W(CO)<sub>6</sub> on a (2×2)-O overlayer at hcp hollows on Ru(0001), θ_O = 1/4 ML, non-dissociative adsorption, θ = 0.99 nm⁻² by r2SCAN+rVV10 (remark: at best metastable, as a reacted form is lower in r2SCAN+rVV10) => Bader net charge on the adsorbed molecule or its fragments -1.19 e, ΔΦ -0.34 eV
amorphous InGaZnO4 of low density (5.53 g/cm³), Ga atom (bonded to 5 O; 3.67 Å from the defect) at interstitial H (charge -1; as H on metal; nearest metals In at 1.9 Å, In at 2.0 Å, Zn at 2.2 Å, Ga at 3.2 Å and Zn at 3.3 Å) by LAK on r2SCAN geometries (remark: such values missed their lab check; a learned potential made the glass; usually not the lowest form at this charge) => ⁷¹Ga quadrupolar coupling constant C_Q -23.1 MHz
Sc,Ta-codoped polar orthorhombic Hf<sub>0.5</sub>Zr<sub>0.5</sub>O<sub>2</sub> (Pca2₁) with 3.12% Sc and 3.12% Ta on the cation sites, zero external stress, single Hf<sub>15</sub>Zr<sub>15</sub>ScTaO<sub>64</sub> SQS cell, concerted ferroelectric switching by O migration across the cation layers via Pbcm by r2SCAN+rVV10 (remark: not checked against measurements) => barrier height for polarization switching 148.4 meV per formula unit, energy difference between the reversed and initial states at fixed dopant positions 0.3 meV per formula unit, spontaneous polarization P<sub>s</sub> (half the switched charge along c) 67.6 μC/cm2
dissociative ionization of gaseous RuO<sub>2</sub>I into RuO<sub>2</sub> + I⁺ + 2 e⁻ by electron impact by PBE0-D3(BJ)//ωB97X-D3(BJ) (remark: not checked against measurements; includes a large, rough spin-orbit shift) => minimum energy thermochemically required for the reaction at 0 K 12.72 eV
gas-phase dissociative electron attachment e⁻ + Htfac → CF3C(OH)CHCO⁻ (rearranged) + CH3, parent molecule: trifluoroacetylacetone (enol) by ωB97M-V//ωB97X-D3(BJ) (remark: not checked against measurements) => minimum energy thermochemically required for the reaction at 0 K 0.34 eV
the gas-phase reaction Ta(NtBu)(NEtMe)3 → Ta(NtBu)H(NEtMe)2 + MeN=CHMe by transition-state theory on ωB97M-V//PBE0-D3(BJ) (remark: not checked against measurements) => log10 k∞ (s⁻¹) at 200 °C -7.4, log10 k∞ (s⁻¹) at 300 °C -3.8, log10 k∞ (s⁻¹) at 400 °C -1.2
hexagonal lanthanum oxide, substitutional Zn impurity at the La site (Zn<sub>La</sub>), net magnetization 0 μB (q = -1), 1 μB (q = -2) by DD-r2SCAN (remark: one charge is never the lowest (negative U); one vibration describes it poorly; the host also self-traps holes; such values missed their lab check) => spectral width of the emission at T = 0 K (h⁺ capture, initial q = -2) 0.46 eV
reaction Mo((CH3)3CN)2(N(CH3)2)2* → Mo((CH3)3CN)2(N(CH3)2)* + N(CH3)2* on Mo(110) precovered with 1.1 (CH3)3CN per nm², 1.75 nm² surface supercell by RPBE//rev-vdW-DF2 (remark: the barrier may be far too high, as the top wasn't joined to the reactant; no saddle, as the path falls straight to the products) => barrier along the proposed path, relative to the gas-phase reactant 0.75 eV
ZrO<sub>2</sub>(-111) (monoclinic, clean surface), C atom (in C5HF6O2; bonded to 3 F and C; one of 2 alike) of reacted hexafluoroacetylacetone (enol) (split into C5HF6O2 (on Zr) and H (on O)), adsorption density 0.75 nm⁻² by r2SCAN+rVV10 (remark: other products may be lower) => minimum C–F bond length 1.32 Å, d<sub>max</sub>(C–F) 1.36 Å, C-C bond distance 1.54 Å, vertical position with respect to the top non-H surface atom prior to adsorption 2.6 Å
gaseous Ru(C5H4Cl)(C5H5) (C5H4Cl has SMILES Clc1cc[cH-]c1), from the crystal with space group P21/c, 8 formula units per primitive cell, hypothetical packing copied from the Fe analogue, an ordered model of a disordered crystal by rev-vdW-DF2 => dipole moment 1.76 D, mean Ru–C bond distance 2.182 Å
Cr_i (intralayer) in free-standing monolayer 2H-MoTe<sub>2</sub> by DFT-HSE06 (remark: may be a broken-symmetry spin state; such sites, shapes and spins missed their lab check) => N_↑ − N_↓ (q = +1) 1 μ_B, N_↑ − N_↓ (q = -2) 2 μ_B
bare α-Al2O3(0001), ordered monolayer of the amine C10H6F17N (R-NH2 → RNH2*, R = 1H,1H,2H,2H-perfluorodecyl), 2.56 molecules per nm², 1 per cell by rev-vdW-DF2 (remark: this kind of calculation missed its lab check; such tilts were far too large) => polar angle of the tail axis measured from the substrate normal 52 °
gas-phase reaction Mg(acac)2 + H2O → Mg(OH)(acac) + Hacac, acac: acetylacetonato by PBE0-D3(BJ) (remark: not checked against measurements) => heat of reaction at 298 K (ΔH, negative if exothermic) 138.4 kJ mol⁻¹, reaction entropy ΔS<sub>r</sub> (298 K, 1 bar) 65 J/(mol K)
Si dangling bond (Ge, O, Si back bonds) near the interface in HfO<sub>2</sub>/SiO<sub>2</sub>/Si<sub>0.75</sub>Ge<sub>0.25</sub>(001) strained to match Si, 0.6 Å into the Si0.75Ge0.25 from interface 1, the upper (001) face of Si0.75Ge0.25 against SiO2, total charge 0, reaction: Si-H + HCl → Si-Cl + H2 by DFT-r2SCAN (remark: one path at one site in one model; an end point may not be fully relaxed; only H's modes are counted, with one too many at the saddle; not checked against measurements) => zero-point energy contribution to the forward reaction barrier for hydrogen (¹H) 0.000 eV, ZPE correction to E<sub>a</sub>,fwd with D in place of H 0.000 eV, zero-point vibrational energy correction to the reverse activation barrier, ordinary hydrogen (¹H) 0.068 eV, ΔE<sub>ZPE</sub>,rev (D) 0.048 eV, ΔZPE of reaction for H -0.068 eV, ΔE<sub>ZPE</sub> (reaction, D) -0.048 eV
an O vacancy holding one H in amorphous In-Ga-Zn oxide (In:Ga:Zn = 5:1:6), mean over sites by DD-PBE0 (remark: a learned potential made the glass; not checked against measurements; leaves out levels buried in the valence band, so may be too shallow; some of its traps are shallow in r2SCAN, and may ionise in a larger cell) => E<sub>KS</sub> − E<sub>CBM</sub> for the filled defect level, q = -1 -1.24 eV
substrate-free Hf<sub>0.5</sub>Zr<sub>0.5</sub>O<sub>2</sub> film with a thickness of 7 cation layers, cut parallel to the (001) plane of the polar Pca21 crystal, polar axis along c, alternating Hf and Zr planes, clean surfaces labeled by the as-cut polarization by one-shot HSE06 on r2SCAN+rVV10 orbitals and geometries (remark: not checked against measurements; the film left that phase as it relaxed, and what it became depends on the search; the k-mesh can miss a band edge) => ionization energy (IE) of the surface toward which the polarization points 8.21 eV, ionization potential (IP) of the negative polar face 8.12 eV, E<sub>vac</sub> − E<sub>CBM</sub> at the positive polar face 2.87 eV, P− surface electron affinity 2.77 eV, calculated E<sub>gap</sub> (counting any surface states) 5.35 eV
second transition state (TS2) in the mechanism by which HF cleaves the Si–N bond of Si(OH)<sub>3</sub>-N(CH<sub>3</sub>)<sub>2</sub> (a cluster representing SiCN) in water, 3 further explicit waters, etchant at 1 mol/L, associative path; at this point: Si-N breaks and H transfer by ωB97M-V/SMD//B3LYP-D4 => Wiberg bond order (WBO) of the silicon–nitrogen bond to the leaving group 0.09, q<sub>IAO</sub>(central Si) 1.97 e, IAO atomic charge on the departing N atom -0.51 e
Si<sub>0.5</sub>Ge<sub>0.5</sub>(100)(2×1) with one H per dimer atom, etch step (*Si)2(*SiH)GeF + HF(g) → (*Si)(*SiH)GeF2 + *SiH (HF breaking the Ge-Si back bond), one Ge at the site coordinated before the step to F at 1.76 Å and Si at 2.40, 2.41 and 2.45 Å, 1.22 nm² simulation cell by rev-vdW-DF2//r2SCAN+rVV10 (remark: not checked against measurements; one random arrangement of the alloy) => adsorption energy before reaction (negative if bound) -0.51 eV, energy change from the separated reactants to the product -0.06 eV
stack of 7 MoS<sub>2</sub> monolayers arranged as AbA BcB CaC AbA BcB CaC AbA, stacking order: bottom → top, anions: uppercase by optB86b-vdW (remark: not checked against measurements) => mean on-site electrostatic potential of layer 2 with respect to that of layer 1 (layers labeled from the bottom) -50.2 mV, mean on-site electrostatic potential of layer 3 with respect to that of layer 2 (layers labeled from the bottom) -59.2 mV, mean on-site electrostatic potential of layer 4 with respect to that of layer 3 (layers labeled from the bottom) -59.4 mV, mean on-site electrostatic potential of layer 5 with respect to that of layer 4 (layers labeled from the bottom) -59.4 mV, mean on-site electrostatic potential of layer 6 with respect to that of layer 5 (layers labeled from the bottom) -59.4 mV, mean on-site electrostatic potential of layer 7 with respect to that of layer 6 (layers labeled from the bottom) -66.6 mV
Br/Al(111) with 4.8 Br atoms nm⁻² adsorbed on the originally clean surface, removal of one surface atom as AlBr2(g), surface unit cell of 0.83 nm² by r2SCAN+rVV10 (remark: not checked against measurements; a rebuilt layer, which a real surface needn't reach; an upper bound) => ΔE<sub>removal</sub> at the most favorable site found, with any ligands drawn from the surface 2.48 eV
β-Si<sub>3</sub>N<sub>4</sub>(0001) (6.0 NH<sub>2</sub>/nm², 6.0 NH/nm²), surface N atom (bonded to 2 H, and to C of the adsorbate; donating an H bond to N; 0.8 Å above the adsorbate-free surface's top heavy atom) beside reacted CO (turned into CH2NO (with NH2 from the slab, on Si)), adsorption density 0.67 nm⁻² by r2SCAN+rVV10 (remark: other products may be lower) => r(N-H) 1.01 Å, substrate–adsorbate bond distance d(N–C) 1.36 Å, H···N distance as donor D in D–H···N 2.33 Å
gas-phase dissociative electron attachment e⁻ + AlMe2(Me-amd) → AlMe(Me-amd)⁻ + CH3, Me-amd: N,N'-dimethylacetamidinato by r2SCAN-D4//ωB97X-D3(BJ) (remark: not checked against measurements) => minimum energy thermochemically required for the reaction at 0 K 3.09 eV
clean Cu(111) surface, C atom (in CH3; bonded to 3 H, and to 3 Cu of the surface) of the adsorbed product of the step SiMe3* → SiMe2* + Me* (earlier: SiMe3(NMe2) dissociates at its bond to NMe2), adsorption density 1.14 nm⁻² by r2SCAN ΔSCF on r2SCAN+rVV10 geometries (remark: its lab check passed, but had no case like this; the product may have lower forms) => C 1s binding energy (referenced to the Fermi level, calibrated to one measured line) 283.73 eV
a-Ga-Zn-O (cation ratio Ga:Zn = 1:2), O atom (neighbours Ga at 1.84 Å (which has 4 O), Zn at 1.94 Å (4 O), Zn at 2.04 Å (4 O); 2.88 Å from the defect) at an O vacancy (charge +1; the missing O was bonded to 1 Ga and 2 Zn; nearest metals Ga at 1.7 Å, Zn at 2.0 Å, Zn at 2.3 Å, Ga at 3.2 Å and Ga at 3.5 Å) by DFT-r2SCAN (remark: not checked against measurements; a learned potential made the glass; this form is never the stable one in HSE06) => Fermi contact coupling A<sub>iso</sub> of ¹⁷O -66.4 MHz, smallest-magnitude principal component of the oxygen-17 hyperfine interaction -57.4 MHz, ¹⁷O hyperfine principal value (intermediate in magnitude) -57.6 MHz, ¹⁷O hyperfine tensor eigenvalue of greatest magnitude -84.2 MHz
α-ThSi2-type lanthanum digermanide, r2SCAN-relaxed structure by LAK + Boltzmann transport with a constant mean free path (remark: the same calculation in r2SCAN missed its lab check) => ordinary Hall coefficient R<sub>0</sub> at 295 K in a weak field parallel to a (negative for electron-like carriers) -2.50 ×10⁻¹⁰ m³/C, ordinary Hall coefficient R<sub>0</sub> in the low-field limit (T = 295 K, H ∥ c, negative for electrons) -10.9 ×10⁻¹⁰ m³/C, orientationally averaged weak-field ordinary Hall coefficient at 295 K -5.32 ×10⁻¹⁰ m³/C
borophosphosilicate glass with a 3:2:14 molar ratio of boron to phosphorus to silicon (model composition Si<sub>28</sub>B<sub>6</sub>P<sub>4</sub>O<sub>75</sub>), one Kr atom, transition state, bottleneck of one cell, ring atoms: 5 Si, 2 B and 7 O, center to nearest atom of unperturbed glass: 2.01 Å, shortest contact: 2.63 Å for Kr–O by r2SCAN+rVV10 (remark: the glass is a bond-switching model; bonds of the glass change; counted from a lower form of the glass) => Bader effective charge of krypton 0.02 e, maximum host-atom displacement 2.23 Å, host strain energy 0.99 eV
a-In-Ga-O (cation ratio In:Ga = 1:2), O atom (bonded to 3 Ga; to 1 In and 3 Ga without the defect; 3.89 Å from the defect) at interstitial H (charge -1; as a hydroxyl; nearest metals Ga at 2.3 Å, Ga at 2.5 Å, In at 2.7 Å, Ga at 2.9 Å and In at 3.1 Å) by HSE06 on r2SCAN geometries (remark: such values missed their lab check; a learned potential made the glass; metals trap two of the electrons, and in HSE06 such forms are almost never as stable as charge +1) => C_Q(¹⁷O) 6.27 MHz
surface reaction SiHOC(CH<sub>3</sub>)(CHC(CH<sub>3</sub>)(O))_ads → acac_ads + SiH_ads on Co(0001), acac: acetylacetonate by harmonic transition-state theory on RPBE//rev-vdW-DF2 => log10(k<sub>1</sub>/s⁻¹), forward step, T = 200 °C 4.6, log10(k<sub>1</sub>/s⁻¹), forward step, T = 300 °C 6.0, log10(k<sub>1</sub>/s⁻¹), forward step, T = 400 °C 7.0, lg(k<sub>rev</sub>/s⁻¹) at 300 °C, site-normalised, unit coverages 7.6
3R-stacked bilayer WSe<sub>2</sub> (AbA BcB), sites labeled bottom to top, uppercase for anions, carriers induced equally by top and bottom gates, Fermi-Dirac occupations at 300 K, frozen geometry, potential in the vacuum above minus that below, each extrapolated to midway between the highest and lowest atoms by DFT (LDA) (remark: the same calculation in r2SCAN+rVV10 missed its lab check) => step in electrostatic potential with 3×10¹³ excess electrons per cm² -34.1 mV
Si<sub>4</sub>O<sub>5</sub>N<sub>2</sub>/Si(001), O atom (bonded to 1 B at 1.37 Å and 1 Si at 1.68 Å with an angle of 150°; bonded to the added B; 0.7 Å into the amorphous Si4O5N2 from the interface) at a Si dangling bond (backed by two N and one O) with B in place of the Si (charge 0; 1.6 Å into the amorphous Si4O5N2 from the interface) in a stack by r2SCAN ΔSCF on HSE06 geometries (remark: atoms' shifts narrowly missed their lab check; one small model of the interface) => defect-induced shift in the O 1s binding energy of the same atom 0.32 eV
dissociation of adsorbed CHOH into adsorbed COH and H on Ni(111) by rev-vdW-DF2 (remark: not checked against measurements) => ΔE<sub>rxn</sub> (species adsorbed separately) -0.74 eV
PH<sub>3</sub>(ads) → PH<sub>2</sub>(ads) + H(ads) on Si-terminated CoSi<sub>2</sub>(111) by RPBE//rev-vdW-DF2 (remark: not checked against measurements) => ΔE<sub>rxn</sub> (species adsorbed separately) -0.12 eV